Computed values

Cu6SnGe (space group P-6m2); PBEsol; formation energy from the elements 0.0 eV/atom
Tl6WO12 (thallium tungsten oxide) (space group R-3); PBEsol; formation energy from the elements -1.0 eV/atom
ordered In0.5Al1.5NAs (space group P3m1); LDA; formation energy from the elements -0.5 eV/atom
ordered Rb0.5K0.5LiSe (space group P4mm); r2SCAN; formation energy from the elements -1.4 eV/atom
Zn4S2SeTe (space group I-42m); MACE-MPA-0 (machine-learned potential); formation energy from the elements -0.7 eV/atom
SnGeSi4 (space group P3m1); r2SCAN; formation energy from the elements 0.1 eV/atom
ordered Sc2Hf0.5Ti0.5Ir3 (space group C2/m); PBEsol; formation energy from the elements -0.9 eV/atom
ordered Cs0.5Na0.5ZnP (space group P4mm); r2SCAN; formation energy from the elements -0.5 eV/atom
ordered Sn0.5Ge0.25Si0.25O2 (space group Cmmm); rMS-RPBEl (remark: doubtful: it includes the strain energy of another functional's geometry); formation energy from the elements -1.6 eV/atom
Sr5EuMg2Ag4 (space group I4/mmm); rMS-RPBEl (remark: doubtful: it includes the strain energy of another functional's geometry); formation energy from the elements -0.1 eV/atom
Hf2ZrN2 (space group R-3m); PET-MAD-S 1.6 (machine-learned potential); formation energy from the elements -1.6 eV/atom
ordered Ta1.5Nb1.5S2 (space group Amm2); r²SCAN+rVV10+SOC; formation energy from the elements -0.8 eV/atom